Formula, Space group, System, Method, Remark, Result
rutile (titanium(IV) oxide), -, Cr substituting for Ti (Cr(Ti)), r2SCAN, -, "d_NN(Cr–O) at q = +2 1.69 angstrom; Cr displacement from the ideal lattice site, charge state +2 0.24 angstrom; d_NN(Cr–O) at q = +1 1.67 angstrom; Cr displacement from the ideal lattice site, charge state +1 0.21 angstrom; d_NN(Cr–O) at q = -1 1.97 angstrom; Cr displacement from the ideal lattice site, charge state -1 0.00 angstrom"
B-Ta2O5, C2/c, interstitial Cr, r2SCAN, -, d_NN(Cr–O) at q = +6 1.66 angstrom; d_NN(Cr–O) at q = +5 1.68 angstrom; d_NN(Cr–O) at q = +4 1.77 angstrom; d_NN(Cr–O) at q = +3 1.93 angstrom; d_NN(Cr–O) at q = +2 1.96 angstrom; d_NN(Cr–O) at q = +1 1.96 angstrom
Si2ON2 (disilicon dinitride oxide), Cmc2_1, Cr in an interstitial position (Cr(i)), r2SCAN, this charge state isn't settled, d_NN(Cr–O) at q = -1 2.28 angstrom; d_NN(Cr–N) at q = -3 2.11 angstrom
HfO2, P42/nmc, Cr on Hf's site, r2SCAN, this charge state isn't settled, "d_NN(Cr–O) at q = -4 1.93 angstrom; Cr displacement from the ideal lattice site, charge state -4 0.92 angstrom"